DFT results

When In₄GaAlP₆ in #156 is calculated with PBE0, the calculated energy band gap is 2.03 eV.

We ran B3LYP on RbOH in P21/m (+0.8% biaxial strain in the (001) plane) and found that its calculated energy band gap is 4.90 eV.

We ran TPSS on WMoTiSi₃ in #38 and found that its calculated energy band gap is 0.00 eV.

We ran PW91 on BaLa₃Sb₃S in #187 (at 6 GPa) and found that its calculated energy band gap is 0.34 eV.

We ran PBE+D3(BJ) on Li₃CuO₃ in #136 and found that its calculated energy band gap is 1.11 eV. Experimentally, Li3CuO3 (phase not stated) has a band gap of 0.88 eV (298 K, n-type).

We ran HSE06@PBE on InAl₂PAs₂ in #44 (+1.2% biaxial strain in the (010) plane) and found that its calculated energy band gap is 1.86 eV.

We ran PBE on Zr₂N in #136 and found that its calculated energy band gap is 0.00 eV.

We ran HSE06@PBE on GeSi₅ in #156 (at 2 GPa) and found that its calculated energy band gap is 1.09 eV.

We ran HSE06@PBE on SnPbO₂ in #8 and found that its calculated energy band gap is 2.10 eV.

We ran PBE0@PBE on Na₆Cl₅Br in #65 (-1.5% biaxial strain in the (010) plane, other dimensions held) and found that its calculated energy band gap is 6.93 eV.

When LaBiGa₂O₆ in #123 is calculated with PBE, the calculated energy band gap is 2.54 eV.

When ordered CuIn₀.₅Ga₀.₅O₂ in #164 is calculated with GW (G0W0 from PBE), the calculated energy band gap is 1.48 eV.

We ran PBEsol on Hf2TaGeO8 in Pmm2 (at 3 GPa) and found that its calculated energy band gap is 0.00 eV.

We ran HSEsol on Sr₂PbTiO₆ in #87 and found that its calculated energy band gap is 3.14 eV.

We ran HSEsol on ScAlO₃ in #148 (R3 order with 64% unlike pairs) and found that its calculated energy band gap is 6.18 eV.

We ran SCAN on V₂MoRu in #225 (at 6 GPa) and found that its calculated energy band gap is 0.00 eV.